hybrid DFT (HSE06) predicts that an extra carbon atom in an interstitial position near the SiO$_2$/SiC(1-100) boundary (4H polytype) (depth 1.2 Å in amorphous SiO$_2$ measured from interface 2, bonds to 1 C and 3 Si in the +2 charge state and to 4 Si in the -2 state) (remark: one site in one model; the defect moves or rebonds away from this site; this method missed its lab check) has an A$_{iso}$(C-13) at the site of maximum spin density, q = -1 of 78.3 MHz.